At the GGA-PBEsol level, the TiSiGe (001) surface (P2/c, #13) (9.0 Å film) shows a surface energy of 1.90 J/m². According to PBE+D3(BJ), the sodium hexafluorophosphate (001) surface (Fm-3m, #225) (11.7 Å film) (remark: doubtful: it includes the strain energy of another functional's geometry) has a surface energy of 0.16 J/m². At the LDA level, the Cu2Ag (10-10) surface (P-3m1, #164) (11.7 Å film) (remark: doubtful: it includes the strain energy of another functional's geometry) shows a surface energy of 1.37 J/m². At the EAM (force field) level, the WTa (100) surface (Cmmm, #65) (11.2 Å film) shows a surface energy of 2.65 J/m². At the MACE-MPA-0 (machine-learned potential) level, the (0001) surface of ilmenite-type ZnTiO3 (R-3) (13.8 Å film) shows a surface energy of 0.64 J/m². At the GGA-PBE level, the AgAu (10-11) surface (R-3m, #166) (10.1 Å film) shows a surface energy of 0.84 J/m². According to PET-MAD-S 1.6 (machine-learned potential), the Ti4CN (100) surface (I-4m2, #119) (4.2 Å film) has a surface energy of 2.16 J/m². According to PET-OMAD-S (machine-learned potential), the cadmium germanium nitride (11-20) surface (P3m1, #156) (9.8 Å film) has a surface energy of 0.61 J/m².